Calculated properties

- tantalum vanadium carbide (TaV2C2) in R-3m, single tungsten impurity atom: DFT-PBEsol heat of solution of tungsten on the vanadium sublattice 0.43 eV, heat of solution of tungsten on the vanadium sublattice at the solubility limit 0.46 eV, volume change per W atom substituting for V 1.9 Å³